With rev-vdW-DF2//r2SCAN+rVV10, we obtain for the reaction Mo(cht)(CO)3 → C10H7MoO3* + H* (by C-H scission; Mo(cht)(CO)3 = tricarbonyl(cycloheptatriene)molybdenum) at a full inhibitor layer of butanethiol (bound by BuSH → C4H9S* + ½ H2; 6.1 per nm²) on bare W(110) (1.48 nm² cell) (remark: not checked against measurements; from a constrained structure, not a true saddle; its electronic state is in doubt; the inhibitors move aside, over an unknown barrier) a ΔE‡ (from the adsorbed state) of 7.67 eV.
Calculations on the reaction O-H* + HfCp(OMe)3 → O-Hf(C5H5)(OMe)2* + MeOH (HfCp(OMe)3 = (cyclopentadienyl)trimethoxohafnium) at a full inhibitor layer of bis(dimethylamino)dimethylsilane (bound by SiMe2(NMe2)2 + H* → SiC4H12N* + C2H7N; 1.7 per nm²) on OH-terminated amorphous HfO2 (6.7 OH nm⁻²) (lateral cell area 1.19 nm², under 10 Pa of gas) with transition-state theory on rev-vdW-DF2//r2SCAN+rVV10 (remark: not checked against measurements; from a constrained structure, not a true saddle; includes a rearrangement of the surface; one patch of a glass that a learned potential made; the top may be a constrained point on the way into the layer; with estimated vibrations) yield a log10 of the rate constant from the adsorbed state in s⁻¹ at 250 °C of -0.7.
Calculations on the reaction C2H5S* → C2H4 + S* + H* at a full inhibitor layer of diethyl sulfide (bound by Et2S → C2H5S* + C2H5*; 2.2 per nm²) on clean TiN(100) (1.78 nm² periodic slab model) with r2SCAN+rVV10 (remark: this method missed its lab check on layers' densities and losses) yield a barrier height of 1.96 eV, a reaction energy to the adsorbed products of 1.52 eV, a reaction energy with products at infinite separation of 1.98 eV and a product desorption energy of 0.47 eV.
Calculations on dicarbonyl(methylcyclopentadienyl)(nitrosyl)molybdenum adsorbed on a full inhibitor layer of bis(dimethylamino)dimethylsilane (bound by SiMe2(NMe2)2 + H* → SiC4H12N* + C2H7N; 2.1 per nm²), less one molecule per cell, on amorphous SiO2 with 4.1 OH per nm² (1.45 nm² cell) with transition-state theory on ωB97M-V//r2SCAN+rVV10 (remark: not checked against measurements; one patch of a glass that a learned potential made; the reference layer relaxed to a lower form; the slab has a lower form; with estimated vibrations) yield an Arrhenius E_des for intact molecular desorption at 250 °C of 0.77 eV, a log10 of the first-order rate constant for molecular desorption in s⁻¹ at 150 °C of 8.7, a log10 of the first-order rate constant for molecular desorption in s⁻¹ at 250 °C of 10.5 and a log10 of the first-order rate constant for molecular desorption in s⁻¹ at 350 °C of 11.7.
With transition-state theory on r2SCAN+rVV10, we obtain for the reaction Ge-H* + MoCl5 → Ge-MoCl4* + HCl at a full inhibitor layer of (dimethylamino)trimethylsilane (bound by SiMe3(NMe2) + H* → SiC3H9* + C2H7N; 3.3 per nm²) on Si0.5Ge0.5(100) with OH on each dimer's Si and H on its Ge, on alternate sides of the row (lateral cell area 1.22 nm², under 10 Pa of gas) (remark: not checked against measurements; an electron may have moved between the precursor and the surface; from a constrained structure, not a true saddle; one random arrangement of the alloy; with estimated vibrations) a log10 of the attempt frequency for reaction from the adsorbed state in s⁻¹ at 400 °C of 12.8 and a log10 of the rate constant from the adsorbed state in s⁻¹ at 400 °C of -17.0.
With r2SCAN+rVV10, we obtain for H2 adsorbed on amorphous TiO2 with 4.1 OH per nm², carrying the product of O-H* + Mo(MeCp)(CO)2(NO) → O-Mo(CO)2(NO)* + MeCpH (1.46 nm² periodic slab model) (remark: not checked against measurements; one patch of a glass that a learned potential made) a molecular E_ads, negative for exothermic adsorption of -0.35 eV.
Calculations on the reaction [C6H6N]* + AlEt3 → Et* + [C6H6N]AlEt2 (AlEt3 = triethylaluminium) at a full inhibitor layer of aniline (bound by aniline → C6H6N* + ½ H2; 5.4 per nm²), less one molecule per cell, on bare Cu(111) (1.48 nm² cell, gas at 10 Pa) with transition-state theory on optB88-vdW//r2SCAN+rVV10 (remark: not checked against measurements; a lower path may exist; from a constrained structure, not a true saddle; the final products' energy is unknown; with estimated vibrations) yield a log10 of the net rate per site in s⁻¹ at 150 °C, for this reaction in the absence of competing ones of -23.1, a log10 of the net rate per site in s⁻¹ at 250 °C, for this reaction in the absence of competing ones of -19.0 and a log10 of the net rate per site in s⁻¹ at 350 °C, for this reaction in the absence of competing ones of -16.2.
With transition-state theory on rev-vdW-DF2//r2SCAN+rVV10, we obtain for the reaction InCp → C5H4In* + H* (by C-H scission; InCp = (cyclopentadienyl)indium) at a full inhibitor layer of aniline (bound by aniline → C6H6N* + ½ H2; 2.6 per nm²) on clean (110) surface of molybdenum (lateral cell area 1.54 nm², under 10 Pa of gas) (remark: not checked against measurements; an unconfirmed saddle; assumes that the H is carried off; the inhibitors move aside, over an unknown barrier; with estimated vibrations) a log10 of the net rate per site in s⁻¹ at 150 °C, for this reaction in the absence of competing ones of -18.0, a log10 of the net rate per site in s⁻¹ at 250 °C, for this reaction in the absence of competing ones of -14.6 and a log10 of the net rate per site in s⁻¹ at 350 °C, for this reaction in the absence of competing ones of -12.3.